an N vacancy near the interface of Al2O3 on Al0.25Ga0.75N(0001), 1.5 Å into the Al0.25Ga0.75N from interface 1, the Ga face, (0001), of Al0.25Ga0.75N against Al2O3, at a site bonded to 1 Al + 3 Ga
functional: r2SCAN
remark: one site in one model; a metastable level in HSE06; the defect moves or rebonds away from this site; not converged with the cell's size; the same calculation in HSE06 missed its lab check
(+3/+2) charge transition level above the VBM of Al₀.₂₅Ga₀.₇₅N: 1.00 eV
(+2/+1) charge transition level above the VBM of Al₀.₂₅Ga₀.₇₅N: 1.03 eV

N vacancy near the interface of Si₃N₄ on the polar faces of Al₀.₂₅Ga₀.₇₅N, 1.2 Å into the amorphous Si3N4 from interface 1, the metal face, (0001), of Al0.25Ga0.75N against Si3N4, at a site bonded to 1 Ga + 2 Si
functional: r2SCAN
remark: one site in one model; the glass itself may hold the carrier; the same calculation in HSE06 missed its lab check
(+1/0) charge transition level above the VBM of Al₀.₂₅Ga₀.₇₅N: 2.34 eV
(0/-1) charge transition level above the VBM of Al₀.₂₅Ga₀.₇₅N: 2.56 eV

interstitial H at the interfaces of SiO₂ on both polar surfaces of Al₀.₂₅Ga₀.₇₅N, 4.8 Å into the Al0.25Ga0.75N from interface 2, the N face, (000-1), of Al0.25Ga0.75N against SiO2, bonded to 1 N at charge +1, bonded to 2 Al + 1 Ga at charge -1
functional: HSE06
remark: one site in one model; this method missed its lab check
(+1/-1) charge transition level above the VBM of Al₀.₂₅Ga₀.₇₅N: 2.95 eV
(+1/-1) charge transition level below the CBM of Al₀.₂₅Ga₀.₇₅N: 0.77 eV
+1/-1 trap level above the valence band edge of amorphous SiO₂: 3.90 eV
separation between the amorphous SiO₂ conduction-band edge and the +1/-1 trap level, EC − Et: 3.58 eV